DFT results

At the GLLB-SC level, HgBO₂ (C2) shows a calculated bandgap Eg from the GLLB-SC potential of 4.84 eV.